Formula; Space group; Theory; Bulk modulus in the Reuss approximation at 300 K calculated with the PBEsol functional [GPa]
trigonal LaAl2Si2; P-3m1, #164; PBEsol, Reuss's bound at 300 K; 75
La2Hg2Cd12Zn3; C2/m; PBEsol, Reuss's bound at 300 K; 64.3
Li2BiSe2Br; R3m; PBEsol, Reuss's bound at 300 K; 28
cubic Li3TbTl4; Im-3m, #229; PBEsol, Reuss's bound at 300 K; 37.7
YbCdSn; P-62m; PBEsol, Reuss's bound at 300 K; 51
PaScOs2; Fm-3m; PBEsol, Reuss's bound at 300 K; 181
NaHgBi; F-43m; PBEsol, Reuss's bound at 300 K; 33
orthorhombic Y3Ru; Pnma, #62; PBEsol, Reuss's bound at 300 K; 62.2
orthorhombic ScNb5Ga2Si2; Amm2, #38; PBEsol, Reuss's bound at 300 K; 165.7
NbBeB; P-6m2; PBEsol, Reuss's bound at 300 K; 230
Ba3BiN; P63/mmc; PBEsol, Reuss's bound at 300 K; 26.3
Zr5Sn3B; P63/mcm; PBEsol, Reuss's bound at 300 K; 116.9